isolated neutral Ta–Hg diatomic system, lowest electronic state found, spin-unrestricted | scalar-relativistic r2SCAN | mean-square total spin ⟨S²⟩ at a distance of 2.8 Å: 3.80